Simulation summary

N ingress at the Al-terminated (100) face of NiAl, 1.5 N atoms/nm², from its most stable site up to 2.15 Å deep to that 2.15 to 4.3 Å deep | r2SCAN+rVV10 on rescaled rev-vdW-DF2 geometries (remark: not checked against measurements; run without spin, though it may be magnetic) | overall barrier (without zero-point energy): 1.04 eV
α-cristobalite SiO2(101) with 4.9 single silanols per nm², reaction O-SiH2(NEt2)* + OH → O-SiH2(OH)* + NEt2 (ligand's substitution by a radical; following O-H* + SiH2(NEt2)2 → O-SiH2(NEt2)* + HNEt2; the grafted Si is bonded to one O of the surface), 1.63 nm² cell | ωB97M-V//r2SCAN+rVV10 with a CCSD(T) cluster correction (remark: not checked against measurements; no saddle was found) | overall barrier (largest rise from any state to a later one, desorption included): 0.76 eV
Ru(10-10) with 1.1×10¹⁴ cm⁻² Cl adsorbed on the terrace, etch step *RuOCl + *Cl → RuOCl2(g) (the Ru is an adatom, and takes Cl from the terrace), 0.92 nm² cell | rev-vdW-DF2//r2SCAN+rVV10 (remark: not checked against measurements; its electronic state is in doubt; r2SCAN+rVV10's magnetism here may be an artefact; the open-shell product is less sure) | overall barrier (largest rise from any state to a later one, desorption included): 7.01 eV